First-principles data

compound  symmetry  case  functional  remark  result
hydroxylated (001) face of monoclinic-phase HfO₂ bearing 7.6 bridging OH groups per square nanometer  -  O atom (in MoO2; bonded to Mo, and to Hf of the surface) of the adsorbed product of the step O-H* + O-MoO2Cl* → (O)2MoO2* + HCl (earlier: MoO2Cl2 binds at O-H and loses Cl as HCl), coverage 0.95 per nm²  HSE06 ΔSCF on r2SCAN+rVV10 geometries  its lab check passed, but had no case like this; the product may have lower forms  core-level O 1s binding energy (from the vacuum level of the adsorbate-free surface, calibrated to one measured line) 535.68 eV; core-level O 1s binding-energy shift (relative to the substrate's own line) 0.37 eV
rutile GeO2  -  erbium-for-germanium substitution  HSE06  not checked against measurements  emission width at 300 K (electron capture at charge 0) 0.72 eV
non-crystalline In-Ga oxide of metal composition In:Ga = 1:2  -  In atom (bonded to 5 O at 2.02 to 2.28 Å), defect-free, quenched sample 6  HSE06 on r2SCAN geometries  such values missed their lab check, which had only other elements; a learned potential made the glass  quadrupole coupling C_Q of ¹¹⁵In 360 MHz
TiN(111), with a full layer of NH in the places of the next N  -  Ti atom (in I3Ti; bonded to 3 I, and to 3 N of the surface) of the adsorbed product of the step N-H* + TiI4 → N-TiI3* + HI, coverage 1.08 per nm²  RPBE ΔSCF on r2SCAN+rVV10 geometries  its lab check passed, but had no case like this; an idealized termination; the product may have lower forms; less sure for a transition metal in a compound  core-level Ti 2p3/2 binding-energy shift (relative to the substrate's own line) 0.58 eV
non-crystalline In-Ga oxide of metal composition In:Ga = 2:1  -  O atom (bonded to 4 In; 2.82 Å from the defect) at an O vacancy holding one H (charge -1; as H on metal; the missing O was bonded to 2 In and 2 Ga; nearest metals In at 1.9 Å, Ga at 1.9 Å, Ga at 2.1 Å, In at 2.6 Å and Ga at 3.5 Å)  LAK on r2SCAN geometries  such values missed their lab check; a learned potential made the glass; metals trap two of the electrons, and in HSE06 such forms are almost never as stable as charge +1  quadrupole coupling C_Q of ¹⁷O -1.87 MHz
strontium and tantalum co-doped o-HfO₂ (Pbcn), dopant contents 6.25% Sr and 12.5% Ta of cation sites  -  stress-free, one quasi-random Hf26Ta4Sr2O64 cell  r2SCAN+rVV10  -  effective coordination number of Ta 5.6; mean bond length of Ta 1.985 Å; effective coordination number of Hf 5.8; mean bond length of Hf 2.084 Å; effective coordination number of Sr 6.5; mean bond length of Sr 2.429 Å
nitrogen at the coincidence-lattice interface of copper (111) with the oxygen-terminated (0001) face of α-quartz SiO₂  -  one solute atom per 0.66 nm², matched at 4:1 surface cells, rotated by 0°, SiO2 strained by 2.8% and 2.8%  RPBE  the same calculation in r2SCAN missed its lab check; an idealized interface, with no sites tried inside the SiO2; the fracture surfaces are metastable; the conductor would break within itself first; the bare oxygen-rich face may have a lower form  Rice-Wang change in the work of separation per solute atom (negative if embrittling) (solute on the Cu fracture surface) -0.89 eV
the reaction CF2C(O)O* → CF2* + CO2* on Rh(100)  -  -  rev-vdW-DF2  not checked against measurements  reaction energy (each species adsorbed separately) -0.34 eV
a-Y₂Si₂O₇  -  one triplet O2 molecule, at one cell's bottleneck, centred 1.75 Å from the nearest atom of the undisturbed glass, closest contact O to O 2.23 Å, at the transition state  r2SCAN+rVV10  a learned potential made the glass; bonds of the glass change; the search can miss sites where the gas takes an electron or reacts; what the saddle joins is unconfirmed; the barrier is only a lower bound for its path; the gas is partly an ion, which semilocal DFT favours; some of the gas's spin passes to the glass; one of the path's saddles is unconfirmed, so the barrier may be too low; a lower path may be missing  harmonic wavenumber of the guest with the glass held still (highest mode) 1330 cm-1; harmonic wavenumber of the guest with the glass held still (2nd highest mode) 390 cm-1; harmonic wavenumber of the guest with the glass held still (3rd highest mode) 320 cm-1; harmonic wavenumber of the guest with the glass held still (4th highest mode) 240 cm-1; harmonic wavenumber of the guest with the glass held still (5th highest mode) 160 cm-1
SrO-terminated tetragonal SrTiO₃(001), hydroxylated and reconstructed, with bridging OH (two Sr each) and lattice OH, and F in place of 5.0 OH per nm²  -  1.21 nm² cell  HSE06//r2SCAN+rVV10  -  highest occupied level of the slab's upper half (relative to vacuum) -6.97 eV; lowest unoccupied level of the slab's upper half (relative to vacuum) -3.22 eV
reaction Pt(CH3)3(Cp)* + H* → Pt(CH3)3* + CpH* on Pt(111)  -  -  RPBE//rev-vdW-DF2  only an estimate, as no saddle converged  activation barrier from the separately adsorbed reactants 0.79 eV
non-crystalline In-Ga oxide of metal composition In:Ga = 1:1  -  O atom (bonded to 1 In and 2 Ga; 2.95 Å from the defect) at an O vacancy holding two H (charge +2; as one H on metal and a hydroxyl; the missing O was bonded to 3 Ga; nearest metals Ga at 1.9 Å, Ga at 2.0 Å, Ga at 2.4 Å, In at 3.3 Å and Ga at 3.3 Å)  HSE06 on r2SCAN geometries  such values missed their lab check; a learned potential made the glass  quadrupole coupling C_Q of ¹⁷O 5.86 MHz
Pca2_1 ZrO₂ (001) slab in vacuum (6 cation layers)  -  polar axis c, with 1 × (F⁻ added on the positive face and H⁺ added on the negative face) per 27 Å² cell  r2SCAN+rVV10  not checked against measurements; rough, as the bare film leaves this phase  energy change from the bare film (per pair of charges put on the faces, taking up HF, negative if favorable) -1.337 eV
zinc blende BP  -  Auᵢ center, in the growth that favours it most, with chemical potentials relative to the elements of 0 eV for Au  r2SCAN with HSE06 band edges  a lower state may be missing; an unsure finite-size correction; not checked against measurements  formation energy with Fermi level at valence band top (charge +2) 8.25 eV
single Al adatom on a 3% biaxially stretched Al(111) surface  -  -  PBEsol  not checked against measurements  hopping diffusion barrier in the easiest direction 0.049 eV
fluorinated wurtzite ZnO(10-10), with 11.9 F per nm²  -  ligand transfer F* + SiI4 → I* + SiFI3, which hands I to a top Zn atom (originally bonded to 4 F and 1 O), 1.34 nm² cell  rev-vdW-DF2//r2SCAN+rVV10  not checked against measurements; the surface is metastable, as it has a lower form  adsorption energy before reaction (negative if bound) -0.51 eV; reaction energy (from the separated reactants to the separated products) -1.29 eV; reaction energy (from the separated reactants to the adsorbed products, before desorption) -1.71 eV; desorption energy of the gaseous product 0.42 eV
bare Cu2O(111)  -  S atom (bonded to H and C, and to Cu of the surface) of intact adsorbed EtSH, coverage 0.81 per nm²  r2SCAN+rVV10  another termination may be more stable; the surface is metastable, as it has a lower form  bond length S-H 1.35 Å; bond length S-C 1.84 Å; bond length S-Cu (to the surface) 2.15 Å; height above the adsorbate-free surface's top heavy atom 1.5 Å
the reaction dmap* → CH3CHCH2N(CH3)CH3* + O* on Al-terminated Ni2Al3(10-11)  -  dmap: 1-dimethylamino-2-propoxide  rev-vdW-DF2  -  C-O distance in the transition state (breaking bond) 1.97 Å; magnitude of the transition state's imaginary frequency (rigid slab) 422 cm-1; net Bader charge on the adsorbate in the transition state -1.56 e; zero-point correction to the forward barrier -0.12 eV
pyridine adsorbed on GaAs(100)-(2×2), ending in As dimers with one H each  -  coverage 0.78 per nm², intact  rev-vdW-DF2//r2SCAN+rVV10  not checked against measurements  adsorption energy (negative if bound) -0.43 eV
CH₃C(O)CHCCH₂* → CH₂CCHC(CH₂)O* + H* on Al/Ru-terminated RuAl(110)  -  -  RPBE//rev-vdW-DF2  -  activation barrier from the adsorbed reactant 0.77 eV; energy of the transition state relative to the gas-phase reactant -0.97 eV
reactant complex of the gas-phase oxidative addition MoHCp(CO)2 + H2O → MoH2Cp(OH)(CO)2  -  singlet  ωB97X-D3(BJ)  -  entropy at 298 K and 1 bar relative to the separated reactants -139.3 J/(mol K); total Hirshfeld charge on the first reactant's atoms -0.19 e
Si(100)-(2×1):Cl with one Cl per dimer atom  -  etch step (*Si)2(*SiCl)SiCl → the surface without it + SiCl2(g) (SiCl2 leaving, with its neighbour's Cl; doped with P; P in place of a subsurface Si, two bonds from the site), 1.18 nm² cell  HSE06-D3(BJ)//r2SCAN+rVV10  a state is metallic, and so sensitive to the k-mesh; its electronic state is in doubt; its k-points omit Γ, so the gap may be too wide  calculated gap of the thin slab with its surface states (before the step) 0.00 eV
non-crystalline In-Zn oxide of metal composition In:Zn = 1:1  -  O atom (bonded to 2 In and 2 Zn; to 2 In and 1 Zn without the defect; 3.44 Å from the defect) at an O vacancy with one H 4.2 Å away (charge +1; as H on metal; the missing O was bonded to 3 In and 1 Zn; the metals nearest to the vacant site are In at 2.0 Å, In at 2.3 Å, In at 2.5 Å, Zn at 2.6 Å and Zn at 2.6 Å)  LAK on r2SCAN geometries  such values missed their lab check; a learned potential made the glass  quadrupole coupling C_Q of ¹⁷O -2.18 MHz
4H-SiC  P6₃mc, no. 186  Pd_{Si} center, 4H polytype, charge 0, spin 1, on the hexagonal site of Si, about Cs symmetry, nucleus: C with 3 Si at 1.85 Å and 1 Pd at 2.08 Å, 2.08 Å from the atom with the most spin  HSE06  the ground state is unsure  isotropic ¹³C hyperfine coupling a 24.6 MHz; axial ¹³C hyperfine coupling b (A∥ = a + 2b) 14.8 MHz; net spin on the atom (in its Voronoi cell) 0.336 electrons; net s spin on the atom (in its PAW sphere) 0.012 electrons; net p spin on the atom (in its PAW sphere) 0.174 electrons
HCHO* → CH₂* + O*, Ir(111), 2.5 Me-amd nm⁻² precoverage  -  1.61 nm² cell, Me-amd: N,N'-dimethylacetamidinate  r2SCAN+rVV10//rev-vdW-DF2  not checked against measurements  reaction energy (each species adsorbed separately) -0.09 eV
ordered Mg0.5Zn0.5O  No. 26  potassium at the zinc position, chemically ordered alloy  DD-RSH-CAM  -  distance from the K atom to its nearest neighbour, O (charge +1) 2.38 Å; displacement of the K atom from the lattice site (charge +1) 0.15 Å; distance from the K atom to its nearest neighbour, O (charge 0) 2.38 Å; displacement of the K atom from the lattice site (charge 0) 0.14 Å; distance from the K atom to its nearest neighbour, O (charge -1) 2.39 Å; displacement of the K atom from the lattice site (charge -1) 0.02 Å
Al–O bond cleavage in AlCl₂(H₂O)-OAl(OH)₂(H₂O) (a cluster model of Al₂O₃) by HF₂⁻ in aqueous solution  -  3 further explicit waters, etchant at 1 mol/L, a path on which the metal first binds the new group  LC-ωPBE-D3(BJ)/SMD//B3LYP-D4  this method missed its lab check; includes the metal's uptake of water; the metal may hold too few waters; forms with a further bridge, which can be much lower, were left out  Gibbs energy of the product complex relative to the separated reactants (25 °C) -54.9 kJ/mol
Nb diffusion along the Σ7 (21-30)[0001] symmetric tilt grain boundary in hcp Ru  -  -  PBEsol  the same calculation in r2SCAN missed its lab check; may depend on the cell's width  migration barrier of the Nb interstitial or interstitialcy (along [0001]) 2.37 eV; migration barrier of the Nb interstitial or interstitialcy (along [4-510]) 4.09 eV
bare θ-TaN(0001), ending in Ta  -  surface Ta atom (bonded to H and 3 N; level with the adsorbate-free surface's top heavy atom) beside reacted acetic acid (split into C2H3O (on Ta), O (on Ta) and H (on Ta)), coverage 1.12 per nm²  PBEsol ΔSCF on r2SCAN+rVV10 geometries  its lab check passed, but had no case like this; the surface is metastable, as it has a lower form; its calibration, in a metal, may not carry over; other products may be lower  core-level Ta 4f7/2 binding energy (from the Fermi level, calibrated to one measured line) 22.66 eV
inward migration of F at the TaSi₂(101̄2) surface with Si termination  -  the most weakly bound atom of an adsorbed layer of 9.8 F atoms/nm² (10 per cell), with the others left on the surface, from its most stable site on the surface to that up to 2.15 Å deep  RPBE + harmonic transition-state theory on rescaled rev-vdW-DF2 geometries and vibrations  not checked against measurements; the layer reconstructs the surface, and other reconstructions may be lower; metastable, as a structure with a displaced host atom lies lower; a lower minimum on the outer side makes the barrier from there higher; the saddle leads to a state with another adatom moved  log10 of the rate constant in s⁻¹ (200 °C) -21.5; log10 of the rate constant in s⁻¹ (300 °C) -15.6; log10 of the rate constant in s⁻¹ (400 °C) -11.3
ZnGaInO₄  P2/m, no. 10  Au_{Ga} center, Ga and Zn ordered in rows, charge -1, spin 1/2, about Cs symmetry, nucleus: Zn with 5 O at 1.99 to 2.12 Å, 3.13 Å from the atom with the most spin, mean of 2 alike  HSE06  the isotropic part lacks core polarization  isotropic ⁶⁷Zn hyperfine coupling a -4.11 MHz; axial ⁶⁷Zn hyperfine coupling b (A∥ = a + 2b) 0.07 MHz
alpha-Al2O3  R-3c  Mg on Al's site next to Zn on Al's site, charge 0, spin 1, about C1 symmetry, nucleus: O with 2 Al at 1.84 to 1.94 Å, 1 Zn at 1.93 Å and 1 Mg at 2.06 Å, 2.92 Å from the atom with the most spin  HSE06  -  net p spin on the atom (in its PAW sphere) 0.301 electrons